Simulation summary

free-standing (001) slab of polar orthorhombic (Pca21) Hf0.5Zr0.5O2 with 12 cation layers, polar c axis, layer-by-layer Hf/Zr ordering, coverage of 2 H2O on each face with 1 H⁺ relocated from the positive to the negative face, both per 26 Å² / r2SCAN+rVV10 (remark: not checked against measurements) / surface energy (mean of both faces, relative to the crystal and free H2O at 0 K): -0.2 J/m² / energy relative to the bulk monoclinic (P21/c) phase and free H2O at 0 K: 13.6 meV per cation / energy of the crystal that it was cut from relative to the bulk monoclinic (P21/c) phase: 39.3 meV per cation
free-standing (110) slab of polar orthorhombic (Pca21) HfO2 with 5 cation layers, bare slab, polar direction along c / HSE06 on r2SCAN+rVV10 geometries (remark: not checked against measurements) / surface energy (mean of both faces): 1.8 J/m² / energy relative to the bulk monoclinic (P21/c) phase: 878.1 meV per cation / energy of the crystal that it was cut from relative to the bulk monoclinic (P21/c) phase: 72.4 meV per cation / magnitude of the difference between its faces' vacuum levels: 0.10 eV